Calculated properties

[DD-PBE0 on HSE06 geometries] wurtzite AlN (P63mc), Ti on Al's site next to Y on Al's site, charge 0, spin 1/2, about Cs symmetry, nucleus: Y with 5 N at 2.16 to 2.90 Å, part of the defect, 3.14 Å from the atom with the most spin (remark: hardly checked against measurements for such a metal; the isotropic part lacks core polarization): isotropic hyperfine constant a of yttrium-89 = 2.02 MHz, axial component b of the ⁸⁹Y hyperfine tensor (where A∥ = a + 2b) = -0.83 MHz
[PBEsol on HSE06 geometries] cubic Y2O3 (Ia-3), Ge on Y's site, charge 0, spin 1/2, on the Y site with 6 O at a mean 2.28 Å, about C3 symmetry, nucleus: Y with 6 O at 2.18 to 2.36 Å, 4.22 Å from the atom with the most spin, mean of 3 alike (remark: this charge is never the stable one; the isotropic part lacks core polarization): isotropic hyperfine constant a of yttrium-89 = -0.62 MHz, axial component b of the ⁸⁹Y hyperfine tensor (where A∥ = a + 2b) = -0.09 MHz
[r2SCAN on HSE06 geometries] α-aluminum(III) oxide (R-3c, No. 167), Al-site Y paired with O-site F (Y_{Al}–F_{O}), charge 0, spin 1/2, about C1 symmetry, nucleus: Y with 6 O at 2.08 to 2.97 Å and 1 F at 2.12 Å, part of the defect and with the most spin (remark: hardly checked against measurements for such a metal; this charge is never the stable one; the orbital term is left out, and may be large; the isotropic part lacks core polarization): isotropic hyperfine constant a of yttrium-89 = -46.5 MHz, axial component b of the ⁸⁹Y hyperfine tensor (where A∥ = a + 2b) = -6.20 MHz
[PBEsol on HSE06 geometries] monoclinic hafnium(IV) oxide, Hf-site Y paired with O-site F (Y_{Hf}–F_{O}), charge -1, spin 1/2, on the O site with 3 Hf at a mean 2.08 Å, about C1 symmetry, nucleus: Y with 6 O at 2.15 to 2.33 Å and 1 F at 2.24 Å, part of the defect, 4.22 Å from the atom with the most spin (remark: hardly checked against measurements for such a metal; the isotropic part lacks core polarization): isotropic hyperfine constant a of yttrium-89 = 0.07 MHz, axial component b of the ⁸⁹Y hyperfine tensor (where A∥ = a + 2b) = 0.03 MHz
[hybrid DFT (HSE06)] zircon (ZrSiO4), Zr-site Y paired with Zr-site Y (Y_{Zr}–Y_{Zr}), charge -1, spin 1/2, about Cs symmetry, nucleus: Y with 8 O at 2.17 to 2.39 Å, part of the defect, 2.34 Å from the atom with the most spin (remark: the isotropic part lacks core polarization): isotropic hyperfine constant a of yttrium-89 = 3.62 MHz, axial component b of the ⁸⁹Y hyperfine tensor (where A∥ = a + 2b) = 0.13 MHz
[r2SCAN on HSE06 geometries] hafnium zirconate (Pc, No. 7), Zr-site Y (Y_{Zr}), polar orthorhombic phase, Hf and Zr in alternate (001) planes, charge +1, spin 1, about C1 symmetry, nucleus: Y with 8 O at 2.14 to 3.04 Å, part of the defect, 2.38 Å from the atom with the most spin (remark: a lower, rearranged state exists; the isotropic part lacks core polarization): isotropic hyperfine constant a of yttrium-89 = 2.24 MHz, axial component b of the ⁸⁹Y hyperfine tensor (where A∥ = a + 2b) = -0.33 MHz
[DD-PBE0 on HSE06 geometries] monoclinic zirconium(IV) oxide, missing O atom paired with Zr-site Y (v_{O}–Y_{Zr}), charge 0, spin 1/2, on the O site with 3 Zr at a mean 2.09 Å, about C1 symmetry, nucleus: Y with 6 O at 2.16 to 2.29 Å, part of the defect, 4.08 Å from the atom with the most spin (remark: hardly checked against measurements for such a metal; the isotropic part lacks core polarization): isotropic hyperfine constant a of yttrium-89 = -38.0 MHz, axial component b of the ⁸⁹Y hyperfine tensor (where A∥ = a + 2b) = -3.98 MHz
[DD-PBE0 on HSE06 geometries] alpha-quartz germanium(IV) oxide, Ge-site Y paired with Ge-site Al (Y_{Ge}–Al_{Ge}), charge -1, spin 1/2, about C1 symmetry, nucleus: Y with 4 O at 2.07 to 2.22 Å, part of the defect, 2.22 Å from the atom with the most spin (remark: the isotropic part lacks core polarization): isotropic hyperfine constant a of yttrium-89 = 8.35 MHz, axial component b of the ⁸⁹Y hyperfine tensor (where A∥ = a + 2b) = -1.46 MHz